Calculated properties

MACE-MPA-0 (machine-learned potential) run on Gd2Bi2S3O3 in Cm finished: bulk modulus B = 40 GPa